- an extra Rh atom in amorphous GeO2, charge 0, mean over cells: r2SCAN meta-GGA (remark: a learned potential made the glass) Bader charge of Rh (at the transition state of migration) 0.36 e, net spin moment (at the transition state of migration) 1 μB, distance from Rh to its nearest atom (at the transition state of migration) 2.17 Å, strain energy of the glass (at the transition state of migration) 1.52 eV
- S solute at the Σ9(114)[1-10] STGB in bcc W, Γ = 1/0.85 atoms/nm²: RPBE (remark: only its sign in r2SCAN was checked against measurements) Rice-Wang change in the work of separation per solute atom (negative if embrittling) (solute at its most stable site on either fracture surface) -2.52 eV
- α-quartz SiO2 (P3221), Hf on Si's site next to S on O's site, charge 0, atom: S with 1 Si at 2.05 Å and 1 Hf at 2.37 Å, part of the defect: HSE06 ΔSCF on r²SCAN geometries (remark: such values missed their lab check, which had only other elements) core-level S 2p binding-energy shift (relative to S on O's site at charge 0) -0.49 eV
- α-Al2O3 (R-3c), Si on Al's site next to interstitial H, net spin 1 μB at charge +1 and 0 μB at charge 0, in a metastable form at charge +1: HISS (remark: one charge is never the lowest (negative U); such barriers missed their lab check, and real ones can be far lower) classical capture barrier from the configuration-coordinate curves (electron capture at charge +1) 0.45 eV, Marcus capture barrier (electron capture at charge +1) 0.36 eV, classical capture barrier from the configuration-coordinate curves (hole capture at charge 0) 0.96 eV, Marcus capture barrier (hole capture at charge 0) 0.32 eV
- Zn-Hf co-doped wurtzite AlN with 8.33% Zn and 8.33% Hf on the cation sites, film orientation (0001), +2% biaxial strain, single quasi-random Al40Zn4Hf4N48 supercell, lowest unconstrained path located for switching 48 formula units: r2SCAN meta-GGA (remark: not checked against measurements) switching barrier 69.6 meV per formula unit
- Rh(111) surface carrying 16.1 adsorbed bromine atoms per nm², with no termination before adsorption, removal of one surface atom as RhBr2(g), lateral cell area of 0.75 nm²: rev-vdW-DF2//r²SCAN+rVV10 (remark: not checked against measurements; a rebuilt layer, which a real surface needn't reach; an upper bound; r2SCAN+rVV10's magnetism here may be an artefact) removal energy (at the easiest site found, with any ligands taken from the surface) 3.35 eV
- gaseous SbO(OH), name: hydroxooxoantimony: binary-encounter-Bethe (BEB) theory on G0W0 levels//ωB97X-D3(BJ) (remark: not checked against measurements) total electron-impact ionization cross section at 100 eV 7.81 Å², total electron-impact ionization cross section at 200 eV 6.36 Å², total electron-impact ionization cross section at 500 eV 3.81 Å², total electron-impact ionization cross section at 1000 eV 2.33 Å²
- gaseous Ir(MeCp), name: (methylcyclopentadienyl)iridium: binary-encounter-Bethe (BEB) theory on G0W0 levels//ωB97X-D3(BJ) (remark: not checked against measurements) total electron-impact ionization cross section at 8 eV 0.676 Å², total electron-impact ionization cross section at 10 eV 2.32 Å², total electron-impact ionization cross section at 12 eV 4.21 Å², total electron-impact ionization cross section at 15 eV 7.20 Å², total electron-impact ionization cross section at 20 eV 12.3 Å², total electron-impact ionization cross section at 30 eV 19.0 Å²
- amorphous In-Zn-O with In:Zn = 1:3, Zn atom (bonded to 4 O at 1.94 to 2.03 Å), defect-free, melt-quenched sample 7: r²SCAN with semicore states (remark: such values missed their lab check; a learned potential made the glass) quadrupole coupling C_Q of ⁶⁷Zn -11.5 MHz
- non-crystalline La2Si2O7, one Ne atom: rev-vdW-DF2 on r²SCAN+rVV10 geometries (remark: not checked against measurements; a learned potential made the glass; in some cells the energy may include a settling of the glass, or the top is approximate, as no saddle converged, or the gas only turns or shifts at the saddle, or counted from a lower form of the glass, or a structure isn't fully relaxed) barrier to diffusion (highest point of the easiest path through the glass, relative to the lowest site, median over 5 cells) 1.50 eV
- amorphous Ga-Zn oxide (Ga:Zn = 1:2), O atom (bonded to 4 Zn; 3.28 Å from the defect) at an O vacancy holding one H (charge +1; as H on metal; the missing O was bonded to 1 Ga and 2 Zn; nearest metals Ga at 1.8 Å, Zn at 1.9 Å, Zn at 2.4 Å, Zn at 3.3 Å and Zn at 3.4 Å): r2SCAN meta-GGA (remark: not checked against measurements; a learned potential made the glass; without the cell's charged background, about 0.2 eV higher per unit of positive charge; with the core hole its sign may differ) initial-state O 1s binding-energy shift (relative to its element's mean in the defect-free film) 0.54 eV, initial-state O 1s binding-energy shift (relative to the same atom without the defect) 0.30 eV
- cubic Sc2O3 (Ia-3), vanadium (V, which isn't a vacancy) on Sc's site, on the 24d site with 6 O neighbours at a mean 2.12 Å: HSE06 hybrid DFT distance from the V atom to its nearest neighbour, O (charge -1) 2.14 Å, displacement of the V atom from the lattice site (charge -1) 0.02 Å